First-principles data

formula, space group, method, remark, energy of mixing from Al2AsSb and Ga2AsSb in the I-42d structure [meV/atom]
Ga3AlAs2Sb2, No. 5, rSCAN, doubtful: it includes the strain energy of another functional's geometry, 2.567